First-principles data

CdZnGe2O4 [Cm] / rev-vdW-DF2 / mean distance from the Zn site to its 4 nearest neighbours: 2.172 Å
monoclinic ZnMnTe2 [Cm, no. 8] / PBEsol / mean distance from the Zn site to its 4 nearest neighbours: 2.629 Å
BaSr2Zn3O6 [C2] / LDA / mean distance from the Zn site to its 4 nearest neighbours: 1.930 Å
Pb4Zn4S7Se [Cm] / PBEsol / mean distance from the Zn site to its 4 nearest neighbours: 2.342 Å
monoclinic ZnHg5S6 [Pm, no. 6] / PBE / mean distance from the Zn site to its 4 nearest neighbours: 2.411 Å
monoclinic Zn3HgS3Se [Pm, no. 6] / PBEsol / mean distance from the Zn site to its 4 nearest neighbours: 2.366 Å
monoclinic Zn6SSe5 [Cm, no. 8] / r²SCAN / mean distance from the Zn site to its 4 nearest neighbours: 2.433 Å
monoclinic Ca3ZnCu2O6 [P2/m, no. 10] / PBE / mean distance from the Zn site to its 4 nearest neighbours: 1.981 Å